Task: estimate the DFT (PBEsol) result for RhCo [No. 166] (-1% [1-100] uniaxial strain).
Answer: volume 12.2 Å³ per atom

Task: estimate the PBEsol+D3(BJ) result for Zn₂PCl [No. 156] (biaxially strained by +1% in the (0001) plane).
Answer: energy relative to the unstrained cell 1.965 meV/atom and mean in-plane stress, positive in tension 1.490 GPa

Task: estimate the MACE-MPA-0 (machine-learned potential) result for LaPb₂TaO₆ [No. 12] (biaxially strained by +1.2% in the (001) plane).
Answer: energy relative to the unstrained cell 1.816 meV/atom and mean in-plane stress, positive in tension 1.502 GPa

Q: What does DFT (r2SCAN) give for TiHfCN [No. 123] (uniaxial [001] strain of +1.6%, laterally clamped)?
A: The density of states within about 0.2 eV of the Fermi level is 0.305 states/eV per atom, the mean Fermi velocity is 6.531 10⁵ m/s, the energy relative to the unstrained cell is 5.112 meV/atom and the uniaxial stress, positive in tension is 8.841 GPa.

Q: What does PBE+D3 give for LuGa₂AlO₆ [No. 146] (100% unlike-species pairs, R3 ordering) (remark: doubtful: it includes the strain energy of another functional's geometry)?
A: The energy relative to the R3 order with 46% unlike pairs is 1.287 meV/atom.

Task: estimate the DFT (PBE) result for BaPbSn₂O₆ [No. 25] (biaxially strained by +1% in the (100) plane).
Answer: energy relative to the unstrained cell 1.985 meV/atom and mean in-plane stress, positive in tension 2.375 GPa

Q: What does optB88-vdW give for Fe₃Co₄ [No. 166] (uniaxial [11-20] strain of +2.4%, laterally clamped)?
A: The density of states within about 0.2 eV of the Fermi level is 1.627 states/eV per atom.

Q: What does DFT (r2SCAN) give for CaPt₅ [No. 191] (biaxially strained by -1% in the (11-20) plane)?
A: The density of states within about 0.2 eV of the Fermi level is 0.520 states/eV per atom.